Calculated properties

[DFT (PBEsol)] CuAsS2 (Pnma, #62): calculated Eg^dir = 0.610 eV
[HSE06 hybrid DFT] Nb4Mo (I4/m), +0.5% biaxial strain in the (001) plane: calculated E_gap = 0.00 eV